rock-salt RbF in Fm-3m
functional: r2SCAN
averaged Rb self-IFC: 43 N/m
averaged F self-IFC: 36 N/m

MoTeS in R3m
functional: r2SCAN+rVV10
averaged Mo self-IFC: 315 N/m
averaged Te self-IFC: 178 N/m
averaged S self-IFC: 177 N/m

Cs2HfF6 (cesium hafnium fluoride) in P-3m1
functional: r2SCAN
averaged Cs self-IFC: 34 N/m
averaged Hf self-IFC: 499 N/m
averaged F self-IFC: 108 N/m

Tm2V2O7 in Fd-3m
functional: r2SCAN+U
averaged Tm self-IFC: 205 N/m
averaged V self-IFC: 291 N/m
averaged O self-IFC: 194 N/m

SiSe2O6 in P21/c
functional: r2SCAN
averaged Si self-IFC: 454 N/m
averaged Se self-IFC: 533 N/m
averaged O self-IFC: 293 N/m

La2SiO5 in C2/c
functional: r2SCAN
averaged La self-IFC: 199 N/m
averaged Si self-IFC: 718 N/m
averaged O self-IFC: 227 N/m

AlSnO3 in P-31m
functional: r2SCAN
averaged Al self-IFC: 323 N/m
averaged Sn self-IFC: 381 N/m
averaged O self-IFC: 264 N/m

Ba7NbB6O18 in R-3
functional: r2SCAN
averaged Ba self-IFC: 102 N/m
averaged Nb self-IFC: 394 N/m
averaged B self-IFC: 589 N/m
averaged O self-IFC: 277 N/m

Cs8Ta6O19 (cesium tantalum oxide) in I4/m
functional: r2SCAN
averaged Cs self-IFC: 35 N/m
averaged Ta self-IFC: 605 N/m
averaged O self-IFC: 220 N/m

Hf3O3N2 in Cm
functional: r2SCAN
averaged Hf self-IFC: 366 N/m
averaged O self-IFC: 214 N/m
averaged N self-IFC: 280 N/m

Bi3Al5S12 (bismuth aluminum sulfide) in Ia-3d
functional: r2SCAN
averaged Bi self-IFC: 68 N/m
averaged Al self-IFC: 168 N/m
averaged S self-IFC: 130 N/m

MoCs2BrCl5 in I4mm
functional: r2SCAN+U+rVV10
averaged Cs self-IFC: 29 N/m
averaged Mo self-IFC: 270 N/m
averaged Br self-IFC: 71 N/m
averaged Cl self-IFC: 76 N/m

RbTi2(PO4)3 in R-3c
functional: r2SCAN
averaged Rb self-IFC: 48 N/m
averaged Ti self-IFC: 375 N/m
averaged P self-IFC: 972 N/m
averaged O self-IFC: 345 N/m

BiCoRuO6 in P312
functional: r2SCAN+U
averaged Bi self-IFC: 135 N/m
averaged Co self-IFC: 447 N/m
averaged Ru self-IFC: 534 N/m
averaged O self-IFC: 196 N/m

tetragonal AuCsI3 perovskite in I4/mmm
functional: r2SCAN+rVV10
averaged Cs self-IFC: 12 N/m
averaged Au self-IFC: 126 N/m
averaged I self-IFC: 56 N/m

rhombohedral CrBr3
functional: r2SCAN+U+rVV10
averaged Cr self-IFC: 189 N/m
averaged Br self-IFC: 90 N/m